DFT (PBE) run on CuHgSTe [No. 115] finished: ΔEf = -0.09 eV per atom
r2SCAN+rVV10 run on SnAsSe, sheet (remark: doubtful: it includes the strain energy of another functional's geometry) finished: ΔEf = -0.16 eV per atom
PBE+D3(BJ) run on ordered GaTe0.5Se0.5 [No. 160] finished: ΔEf = -0.41 eV per atom
r2SCAN+D4 run on AgInBr4 [P3m1] (remark: doubtful: it includes the strain energy of another functional's geometry) finished: ΔEf = -0.70 eV per atom
WC run on Al2RhLi [No. 225] finished: ΔEf = -0.70 eV per atom
DFT-LDA run on La2ScAlO6 [P4/mmm] finished: ΔEf = -3.75 eV per atom
MACE-MPA-0 (machine-learned potential) run on Mg5SeTe4 [R3m] finished: ΔEf = -0.96 eV per atom
r2SCAN meta-GGA run on CrLa2O6 [No. 121] (remark: doubtful: it includes the strain energy of another functional's geometry) finished: ΔEf = -3.01 eV per atom
DFT (PBEsol) run on InScO3 [No. 161] finished: ΔEf = -2.59 eV per atom
LAK run on AgK2SbBr6 [No. 225] (remark: doubtful: it includes the strain energy of another functional's geometry) finished: ΔEf = -1.28 eV per atom
r2SCAN meta-GGA run on NiPd [No. 221] (remark: doubtful: it includes the strain energy of another functional's geometry) finished: ΔEf = 0.07 eV per atom
DFT (PBEsol) run on Na6CS [No. 187] finished: ΔEf = 0.15 eV per atom